Simulation summary

| Crystal | System | Method | Remark | net Ru growth per cycle at 100 °C [atoms/nm²] | net Ru growth per cycle at 200 °C [atoms/nm²] | net Ru growth per cycle at 300 °C [atoms/nm²] |
|---|---|---|---|---|---|---|
| two-step thermal ALD of Ru on Ru(0001) with a Ru(ethylbenzene)(1,3-CHD) half-cycle followed by the H2O half-cycle | doses: 10 Pa for 2 s then 100 Pa for 10 s, with 5 s purges, PhEt: ethylbenzene, chd: 1,3-cyclohexadiene | a mean-field microkinetic model on r2SCAN+rVV10//rev-vdW-DF2 (worse than guessing on published processes) | this model missed its lab check; the model has no sink for the precursor's carbon, so any that stays limits growth; no growth of Ru, with solid C favoured; that may be false, as this functional puts deposition too far uphill | 0.00 | 0.00 | 0.00 |